DFT results

RuBr4 → RuBr3 + Br (gas phase) was studied in CCSD(T)//ωB97X-D3(BJ) (remark: not checked against measurements), where its bond dissociation energy at 0 K equals 2.03 eV.
[Cr(C6H5N3)(H2O)5]³⁺(aq) (octahedral, quartet, ligand bound by 1 ring N, protonated at ring N; ligand, in any protonation state: benzotriazole) was studied in ωB97M-V/SMD//B3LYP-D4 with no outer waters, where its Wiberg bond order from Cr to the ligand's ring N equals 0.43, its lowest Wiberg bond order from Cr to water equals 0.33 and its highest Wiberg bond order from Cr to water equals 0.36.
Within transition-state theory on r²SCAN+rVV10 (no better than guessing on published processes), the initial uptake of PH3 with no inhibitor on bare Si(100), with buckled dimers (p(2×2)) versus dried amorphous SiO2, with strained, exposed Si and 1.4 free OH per nm² (precursor at 10 Pa) (remark: this method missed its lab check on sticking probabilities; first steps on ideal surfaces, not a film's selectivity; one patch of a glass that a learned potential made; the limits are for a further step that takes 1 s or no time; the slab has a lower form; this approach missed its lab check on selectivity; uptake on bare Si may be too low) is found to have a lower limit of log10 of the uptake rate on bare Si over that on dried SiO2 (400 °C) of 6.2, a lower limit of log10 of the uptake rate on bare Si over that on dried SiO2 (500 °C) of 4.3, a lower limit of log10 of the uptake rate on bare Si over that on dried SiO2 (600 °C) of 2.3, a upper limit of log10 of the uptake rate on bare Si over that on dried SiO2 (400 °C) of 7.8, a upper limit of log10 of the uptake rate on bare Si over that on dried SiO2 (500 °C) of 8.8 and a upper limit of log10 of the uptake rate on bare Si over that on dried SiO2 (600 °C) of 9.5.
Al(N(CH3)2)3 on the Al termination of Al3Ta(110) was studied in optB88-vdW//rev-vdW-DF2 (remark: the same calculation in rev-vdW-DF2 missed its lab check), where its adsorption energy (negative if bound) equals -2.99 eV and its formation energy (against Al(s), CH4(g), NH3(g) and H2(g)) equals 1.64 eV.
Within optB88-vdW//rev-vdW-DF2, the reaction Ru(CH2CHCHCH2)* → Ru* + CH2CHCHCH2* on Ru(10-15) (remark: this method puts whole depositions too far uphill) is found to have a reaction energy (each species adsorbed separately) of -0.16 eV.
Within ωB97M-V//ωB97X-D3(BJ), the gas-phase dissociative ionization e⁻ + SiCl3(StBu) → SiCl3 + StBu⁺ (rearranged) + 2 e⁻ (remark: not checked against measurements) is found to have a thermochemical threshold energy at 0 K of 10.10 eV.
Within a collision-limit estimate on CCSD(T)//PBE0-D3(BJ) with Lindemann falloff, the gas-phase reaction CH3CHCHCCH → CH2CHCHCCH + H (remark: not checked against measurements) is found to have a log10 of an upper bound on the rate constant in s⁻¹ (300 °C, in 100 Pa of N2) of -15.3.
Within r²SCAN+rVV10//rev-vdW-DF2, Ni(CH3CH(CH2)CH3)(tmeda)Cl adsorbed on Al/Ni-terminated NiAl(110) (tmeda: tetramethylethylenediamine) (remark: the same calculation in rev-vdW-DF2 missed its lab check) is found to have a formation energy (against Ni(s), CH4(g), NH3(g), HCl(g) and H2(g)) of 7.76 eV.
substitutional Mo (on Si) at the (011) twin interface in Strukturbericht C54 TiSi2 (solute density 0.88 per nm², axis labels chosen so that a < b < c) was studied in r²SCAN (remark: not checked against measurements), where its segregation energy from the same sort of site in bulk TiSi2 (negative if bound) (most stable site) equals -0.36 eV.
the saddle point for the gas-phase HfCl4 + SiH4 → Hf(SiH3)Cl3 + HCl silylation reaction (via the spin-singlet route) was studied in ωB97X-D3(BJ), where its Hf-Cl distance (breaking bond) equals 2.67 Å, its Hf-Cl Mayer bond order (breaking bond) equals 0.47, its H-Si distance (breaking bond) equals 2.09 Å, its H-Si Mayer bond order (breaking bond) equals 0.17, its Hf-Si distance (forming bond) equals 2.79 Å and its Hf-Si Mayer bond order (forming bond) equals 0.77.
an extra Pt atom in amorphous Ti42C17N41 (relaxed from the largest voids, mean over sites) was studied in PBEsol on r²SCAN geometries (remark: the same calculation in r2SCAN missed its lab check; a learned potential made the glass; the glass settled further at some sites; some hops end in hardly any well; single hops understate the barrier to diffusion), where its barrier of the easiest single hop equals 1.12 eV and its solution energy at the easiest hop's saddle (against bulk Pt) equals 1.29 eV.
the electron-impact fragmentation of NbS2 gas into the cation NbS⁺ and the atomic anion S⁻ was studied in CCSD(T)//ωB97X-D3(BJ) (remark: not checked against measurements), where its thermochemical threshold energy at 0 K equals 10.35 eV.